Simulation summary

r²SCAN gives BaMg2(BO3)2 (space group P-1) a me* (DOS) of 0.52 m₀, a conduction band effective density of states Nc at 300 K of 9.4e+18 per cm³, a CB1–CB2 separation of 1.61 eV, an effective hole mass of 6.6 m₀, a mdh* of 11 m₀ and a valence band effective density of states Nv at 300 K of 8.6e+20 per cm³.

r²SCAN+rVV10 gives C10H18BrNO4S (space group P21) a me* (DOS) of 7.5 m₀, a conduction band effective density of states Nc at 300 K of 5.2e+20 per cm³, a CB1–CB2 separation of 0.00 eV, an effective hole mass of 7.8 m₀, a mdh* of 11 m₀ and a valence band effective density of states Nv at 300 K of 8.8e+20 per cm³.